- [Ce(C4H5NO4)(H2O)6]⁺(aq), tricapped trigonal prismatic, doublet, ligand bound by 1 amine N and 2 carboxyl O; ligand, in any protonation state: L-aspartate: B3LYP-D4/C-PCM with no outer waters O-H bond distance (most positive H) 0.970 Å, vibrational ZPE 633.2 kJ/mol, co-ordination number of the cerium centre 9
- [TeO2(C6H4O2)(OH)2]²⁻(aq), octahedral, singlet, ligand bound by 2 phenolic O; ligand, in any protonation state: catecholate: B3LYP-D4/C-PCM with no outer waters O-H bond distance (most positive H) 0.972 Å, vibrational ZPE 309.7 kJ/mol, co-ordination number of the tellurium centre 6
- [Cu(C2H2N3)(C2H3N3)(H2O)3]⁺(aq), square pyramidal, doublet, ligand bound by 2 ring N, protonated at ring N; ligand, in any protonation state: 1,2,4-triazole: B3LYP-D4/C-PCM with no outer waters O-H bond distance (most positive H) 0.972 Å, vibrational ZPE 485.7 kJ/mol, co-ordination number of the copper centre 5
- [RuO3(C2H5NO2)(H2O)]⁰(aq), trigonal bipyramidal, triplet, ligand bound by 1 amine N, protonated at carboxyl O; ligand, in any protonation state: glycinate: B3LYP-D4/C-PCM with no outer waters O-H bond distance (most positive H) 0.974 Å, vibrational ZPE 306.4 kJ/mol, co-ordination number of the ruthenium centre 5